Formula & Method & Remark & Result \\
\hline
NiAl (110) deposited on Al-terminated Ta₂AlC (0001) (211 MAX structure) & r²SCAN+rVV10 & - & work of separation W_sep 3.25 J/m^2; work of adhesion Wad (at most 2γ_metal) 3.25 J/m^2; film–substrate separation 2.20 angstrom \\
orthorhombic PtSi (100)/orthorhombic MoO₃ (100) interface & r²SCAN+rVV10 with HSE06 band edges & this method failed a lab check: a barrier's change between two metals on one substrate & Schottky barrier to the conduction band 0.244 eV; Schottky barrier to the valence band 2.96 eV \\
Pm-3n Mo3Si(100) on Pnma NiSi(001), fit 2 & r²SCAN+rVV10 & - & work of separation W_sep 4.39 J/m^2; shortest nearest-neighbor distance across the interface 2.38 angstrom; ΔΦ (Mo₃Si relative to NiSi) -0.430 eV \\
C2/c Bi2Ti4O11(201) on Fd-3m Si(111) & r²SCAN+rVV10 with HSE06 band edges & - & VBO (Bi₂Ti₄O₁₁ relative to Si) -2.53 eV; CBO (Bi₂Ti₄O₁₁ relative to Si) -0.0919 eV \\
tetragonal LaCuOSe (102) with a cubic AlP (100) overlayer & r²SCAN+rVV10 with HSE06 band edges & - & VBO (AlP relative to LaCuOSe) -0.382 eV; CBO (AlP relative to LaCuOSe) -0.741 eV \\
trigonal CdAs₂O₆ (101̄1) covered by 3C-Ag (111), fit 3 & r²SCAN+rVV10 & - & shortest nearest-neighbor distance across the interface 2.23 angstrom; interface dipole -1.07 eV \\
Cmcm Al2TiO5(010) on F-43m ZnSe(110) & r²SCAN+rVV10 & - & work of separation W_sep 0.370 J/m^2; shortest nearest-neighbor distance across the interface 2.09 angstrom; interface dipole 0.331 eV \\
β-AlIn₀.₅Ga₀.₅O₃–β-AlGaO₃ heterointerface, coherently strained to (2̄01)-oriented β-Ga₂O₃ & a dielectric-dependent hybrid + SOC & this method failed a lab check: barrier for holes & VBO (β-AlIn₀.₅Ga₀.₅O₃ relative to β-AlGaO₃) 0.406 eV \\
Zr₀.₆Ti₀.₄O₂ gate dielectric on GaN & r²SCAN with hybrid band edges & a learned potential made the glass; this method failed a lab check: barrier for electrons & conduction band discontinuity (Zr₀.₆Ti₀.₄O₂ relative to GaN) 0.806 eV \\
monoclinic Ga₂O₃ (100) covered by cubic CaSe (100) & r²SCAN+rVV10 & - & work of separation W_sep 0.443 J/m^2; shortest nearest-neighbor distance across the interface 2.74 angstrom; interface dipole 0.113 eV \\
TiO₂ (101) [P4₂/mnm] with an orthorhombic perovskite GdGaO₃ (110) overlayer & r²SCAN+rVV10 with HSE06 band edges & 4f levels left out & VBO (GdGaO₃ relative to TiO₂) -1.52 eV; CBO (GdGaO₃ relative to TiO₂) 0.933 eV \\
Bi2Te3 on TiNBr & r²SCAN+rVV10 with HSE06 band edges & unreliable, as it has next to no gap & CBO (Bi₂Te₃ relative to TiNBr) 0.223 eV \\
F-43m ZnS(110) on Pn-3m Cu2O(110) & r²SCAN+rVV10 & - & shortest nearest-neighbor distance across the interface 2.02 angstrom \\
orthorhombic Ti₃B₄ (001) covered by body-centered cubic Li (100) & r²SCAN+rVV10 & - & work of separation W_sep 1.53 J/m^2; shortest nearest-neighbor distance across the interface 2.54 angstrom; ΔΦ (Li relative to Ti₃B₄) -0.774 eV \\
monoclinic NbAs₂ (201̄)/chalcopyrite MgGeAs₂ (110) interface & r²SCAN+rVV10 with HSE06 band edges & this method failed a lab check: a barrier's change between two metals on one substrate & Schottky barrier to the conduction band 0.817 eV; Schottky barrier to the valence band 0.696 eV \\
Ti₃Mg/Al₂O₃ & r²SCAN with HSE06 band edges & a learned potential made the glass; doubtful & Schottky barrier to the valence band 4.73 eV \\
I-42d CuInS2(103) on C2/m Ca3V2O8(201) & r²SCAN+rVV10 & - & work of separation W_sep 1.11 J/m^2; shortest nearest-neighbor distance across the interface 2.17 angstrom; interface dipole 1.30 eV \\
Fm-3m YH2(111) on Pmn21 Cu2CdSiS4(010) & r²SCAN+rVV10 & - & shortest nearest-neighbor distance across the interface 1.63 angstrom; interface dipole -0.697 eV \\
Ibam SiSe2(100) on Pmc21 AlGaN2(100) [wurtzite (11-20)] & r²SCAN+rVV10 & - & work of separation W_sep 0.328 J/m^2; shortest nearest-neighbor distance across the interface 2.65 angstrom; interface dipole -0.663 eV \\
AgIr on amorphous ZrO2 & r²SCAN with HSE06 band edges & a learned potential made the glass; doubtful & Schottky barrier to the valence band 3.79 eV \\
rhombohedral TlErS₂ (0001) with a cubic Si (110) overlayer & r²SCAN+rVV10 with HSE06 band edges & 4f levels left out & VBO (Si relative to TlErS₂) -0.423 eV; CBO (Si relative to TlErS₂) -1.12 eV \\
Fm-3m Cu(111) on P-3m1 Pr2O2Se(0001) & r²SCAN+rVV10 & this method failed a lab check: work of separation & work of separation W_sep 1.13 J/m^2 \\
Fm-3m Au(111) on P-62m CaP(10-10) & r²SCAN+rVV10 & this method failed a lab check: work of separation & work of separation W_sep 1.88 J/m^2 \\
hexagonal MoP (101̄1) covered by α-Tl (0001) & r²SCAN+rVV10 & - & work of separation W_sep 1.94 J/m^2; shortest nearest-neighbor distance across the interface 2.84 angstrom; ΔΦ (Tl relative to MoP) -0.688 eV \\